NbTiS4 (P-3m1, No. 164) by r2SCAN+rVV10 -> mean density of states in a window of roughly ±0.2 eV centred on E_F 0.386 states/eV per atom
FeBiSbTe4, atomically thin sheet by PBEsol -> workfunction 4.39 eV
ordered InTe0.5S0.5 (P4/mmm, No. 123) by PBE -> cell volume per atom 27.5 Å^3/atom
Zn2InAl3O8 (R-3m, No. 166) by PBEsol (remark: without LO-TO splitting) -> maximum zone-center phonon frequency (no LO-TO splitting) 691 cm⁻¹